{"formula": "clean TiN(100) surface", "case": "phenylphosphonic acid adsorbed, 1.16 nm² supercell", "xc": "r²SCAN+rVV10", "closest O···Ti contact, O of the molecule to Ti of the surface [Å]": 2.12, "closest C···Ti contact, C of the molecule to Ti of the surface [Å]": 2.33, "closest H···N contact, H of the molecule to N of the surface [Å]": 1.84, "adsorption-induced strain of the molecule's most stretched C–C bond [%]": 7, "net QTAIM (Bader) charge of the adsorbed species [e]": -1.15}
{"formula": "bare TiSi₂ (C54) (001)", "case": "acetylacetone (enol) adsorbed, 1.57 nm² supercell", "xc": "r²SCAN+rVV10", "remark": "the slab has a lower form", "closest O···Ti contact, O of the molecule to Ti of the surface [Å]": 1.90, "closest C···Si contact, C of the molecule to Si of the surface [Å]": 2.05, "relative lengthening of the molecule's most elongated C-O bond upon adsorption [%]": 14, "net QTAIM (Bader) charge of the adsorbed species [e]": -1.27}